{"compound": "VTa4Si3", "space_group": "I4/mcm", "method": "r2SCAN", "permittivity at 633 nm (ε1)": 3.4, "permittivity at 633 nm (ε2)": 27}
{"compound": "Sr2Pd3Cu", "space_group": "R-3m", "method": "r2SCAN", "permittivity at 633 nm (ε1)": 1.2, "permittivity at 633 nm (ε2)": 21}
{"compound": "GaNi8Si2", "space_group": "C2/m", "method": "r2SCAN", "permittivity at 633 nm (ε1)": -7.5, "permittivity at 633 nm (ε2)": 16}
{"compound": "Ru4Nb5Si4", "space_group": "I4/m", "method": "r2SCAN", "permittivity at 633 nm (ε1)": 2.9, "permittivity at 633 nm (ε2)": 34}